First-principles data

Ag2ZnSiS4 [Pmn21], (010) surface, 13.8 Å film
functional: DFT-HSE06
calculated electronic band gap: 2.70 eV
observed: bulk Ag2ZnSiS4 (Pc): optical gap 3.28 eV

ordered GaAs0.5Sb0.5 [P21, No. 4], (001) face, 10.9 Å film
functional: r2SCAN+SOC
remark: doubtful: it includes the strain energy of another functional's geometry
specific surface energy: 0.39 J m⁻²

IrSn [P-3m1, No. 164], Ru-on-Ir substitution (RuIr), 1 in 18
functional: DFT-r2SCAN
unit-cell parameter a: 3.979 Å
c-axis length: 5.657 Å
doped-site bond distance d_avg, averaged over the 8 nearest neighbours: 2.736 Å
change in average atomic volume: -0.129 %

AlCr3Mn2Se8 [R-3m, No. 166], neutral Al antisite on the Cr site (AlCr), 28-atom cell
functional: HISS
calculated maximum gap around the Fermi energy: 1.469 eV
calculated HOMO-LUMO gap: 1.469 eV
net spin magnetisation per cell: 35 Bohr magnetons
max. atomic spin moment m_s: 4.531 Bohr magnetons

IrRu [P-3m1, No. 164], (10-10) face, 9.4 Å film
functional: r2SCAN+rVV10
remark: doubtful: it includes the strain energy of another functional's geometry
specific surface energy: 3.39 J m⁻²

Sc2MoGa5 [I4mm], (100) surface, 9.2 Å film
functional: DFT-HSE06
near-Fermi-level density of states (DOS, window half-width ≈ 0.2 eV): 0.344 states/eV per atom

Sr2Ag [C2/m]
functional: DFT-r2SCAN
near-Fermi-level density of states (DOS, window half-width ≈ 0.4 eV): 0.802 states/eV per atom

ordered In0.6Ga0.4P0.2Sb0.8 [R3m, No. 160], (11-20) face, 6.6 Å film
functional: DFT-HSE06
remark: doubtful: it includes the strain energy of another functional's geometry
specific surface energy: 0.40 J m⁻²